Crystal; Theory; Remark; Result
amorphous Hf₀.₅₃Ta₀.₃₆Ti₀.₁₁O₂.₁₈; r²SCAN; a learned potential made the glass; static dielectric constant 20.1
amorphous GeAsSeS (atomic ratio Ge:As:Se:S = 20:31:29:20); r2SCAN with HSE06's shift; a learned potential made the glass; refractive index at 1550 nm 2.774
amorphous GeTeSe (atomic ratio Ge:Te:Se = 15:45:40); r2SCAN+rVV10; a learned potential made the glass; "density 4.974 g/cm³; Young's modulus 16.6 GPa; mean coordination 2.38; mean bond length 2.557 Å; formation energy -0.0254 eV/atom"
amorphous Sb27As7Se66; r²SCAN; a learned potential made the glass; static dielectric constant 20.9
amorphous Hf22.7Al15.8O46.1N15.4; r²SCAN; a learned potential made the glass; static dielectric constant 15.7
amorphous Hf21.1Si5.8Nb5.5O67.6; r2SCAN+rVV10; a learned potential made the glass; "density 7.338 g/cm³; Young's modulus 127 GPa; mean coordination of the cations 5.88; mean bond length 2.029 Å; formation energy -3.41 eV/atom"
amorphous AsTe (atomic ratio As:Te = 24:76); HSE06; a learned potential made the glass; calculated gap without tail states 1.18 eV
amorphous Si30.4Ca7.2B4.6O23.7N34.1; r²SCAN; a learned potential made the glass; static dielectric constant 8.20
amorphous Ge11Sb10Te65Se14; r2SCAN with HSE06's shift; a learned potential made the glass; refractive index at 1550 nm 4.269
amorphous GeAsTe (atomic ratio Ge:As:Te = 32:11:57); r2SCAN with HSE06's shift; "a learned potential made the glass; this method failed a lab check: Tauc gap, between like materials"; calculated Tauc gap 0.467 eV
amorphous La12Hf11Zr8.8Si3.5O64.7; r2SCAN with HSE06's shift; a learned potential made the glass; "calculated Tauc gap 5.43 eV; refractive index at 633 nm 2.039"
amorphous Al35.8Hf3.5O60.7; r2SCAN+rVV10; a learned potential made the glass; "density 3.894 g/cm³; Young's modulus 153 GPa; mean coordination of the cations 4.73; mean bond length 1.845 Å; formation energy -3.27 eV/atom"